DFT results

Within OFR2, Hf$_{2}$TaNbSiGe (C2/c) (remark: doubtful: it includes the strain energy of another functional's geometry) is found to have a mixing enthalpy with respect to Immm Hf$_{2}$TaNbGe$_{2}$ and Immm Hf$_{2}$TaNbSi$_{2}$ of 0.187 meV atom⁻¹.
SrRuIrS$_{6}$ (P312) was studied in SevenNet-l3i5 (machine-learned potential), where its softest optical mode frequency at q = 0 (negative if unstable) equals -46.77 cm^-1.